Crystal & Symmetry & System & expt. & Functional & VBM depth below vacuum [eV] \\
\hline
InBP$_{2}$ & - & film with its surfaces parallel to the (11$\bar{2}$0) planes, film thickness ~7 Å, plane indexed on the ordered lattice, Sb replacing the outermost P atoms & - & r²SCAN & 4.81 \\
rhombohedral ordered ZnSe$_{0.4}$Te$_{0.6}$ & R3m & (11$\bar{2}$0) surface, t$_{film}$ = 8.4 Å & - & GGA-PBE & 5.28 \\
Sn2SeS3 & - & neutral S-on-Se antisite in a sheet, 36-atom cell & - & HSE & 7.11 \\
galena (PbS) & Fm$\bar{3}$m & (001) surface, t$_{film}$ = 5.9 Å & PbS (Fm-3m): ionisation energy 5 eV (photoemission threshold) & HSE06@PBE & 4.70 \\